Simulation summary

Formula	Space group	Case	Method	Remark	Fault energy per unit area [mJ/m²]
AlN (aluminum nitride)	P6_3mc	(10-10) IDB*, at an electron carrier density n_e of 2×10^20 cm^-3	PBEsol on r2SCAN geometries	not checked against measurements	251
SiC	P63mc	double Shockley stacking fault (6,2) on (0001), 4H polytype, Zhdanov numbers counted towards the Si face, with 10×10²⁰ free electrons per cm³	LDA on r2SCAN geometries	not checked against measurements	-177